Calculated properties

Sr2CuF6 (Cmce) by r2SCAN+U → bulk modulus K 73 GPa
monoclinic LiMnO2 (C2/m) by r²SCAN → bulk modulus K 112 GPa